According to r²SCAN, a neutral Au-on-Ga antisite in Au2InGa2 [P63/mmc] (30-atom cell) has a density of electronic states g(E) within roughly 0.4 eV on either side of the Fermi level of 0.320 states/eV per atom.
At the LDA level, S phase (MgCuAl2) shows a density of electronic states g(E) within roughly 0.4 eV on either side of the Fermi level of 0.270 states/eV per atom.
At the GGA-PBEsol level, TiCo2InN [P4/mmm] shows a density of electronic states g(E) within roughly 0.4 eV on either side of the Fermi level of 0.850 states/eV per atom, a spin polarisation of the electronic states near the Fermi level of -18.53 %, a highest zone-center phonon frequency of the computed cell of 695.0 cm-1, a highest spin magnetic moment among all atomic sites of 0.930 μ_B and an E_mix (ref. Ti3InN and Co3InN, both Pm-3m) of 3.398 meV per atom.
At the rev-vdW-DF2 level, a tantalum-for-niobium substitution (next to 3 S and 3 Se) in NbMoSSe3 [P3m1] (x_Ta = 16.7%) shows a density of electronic states g(E) within roughly 0.4 eV on either side of the Fermi level of 0.372 states/eV per atom.